Computed values

Crystal & Case & Functional & Remark & Result \\
\hline
layered hexagonal (held flat) AlN with Yb on 33.3% of the cation sites & stress-free, one quasi-random Al32Yb16N48 cell & r²SCAN & not checked against measurements & relative energy with respect to the wurtzite phase 188.6 meV per formula unit \\
hydrogen-passivated silicon (001) 2×1 surface at −3.0% strain parallel to the surface & reaction Sn (second layer) + Si (top layer) → Sn (top layer) + Si (second layer) (direct exchange between the top two layers; the two bonded atoms swap places directly, with no adatom or vacancy to help), 2.22 nm² cell & rev-vdW-DF2//r2SCAN+rVV10 & not checked against measurements & E$_{rxn}$ -0.09 eV \\
the aqueous cleavage of the Si-Si bond of SiH2(OH)-Si(SiH3)(GeH3)2 (a cluster model of SiGe) by F⁻ & 3 further explicit waters, etchant at 1 mol/L, associative path & ωB97M-V/SMD//B3LYP-D4 & this method missed its lab check & Gibbs free energy of the product complex relative to the separated reactants at 25 °C -51.9 kJ mol⁻¹ \\
pristine Rh(111) & Cl atom (in Cl4Mo; bonded to Mo, and to Rh of the surface; one of 2 alike) of the adsorbed product of the step MoCl5 → MoCl4* + Cl*, coverage 1.01 per nm² & PBEsol ΔSCF on r2SCAN+rVV10 geometries & not checked against measurements; the product may have lower forms & Cl 2p3/2 binding energy plus the adsorbate-free surface's work function minus the 2p3/2 binding energy of Cl bonded to H in gaseous HCl -3.62 eV \\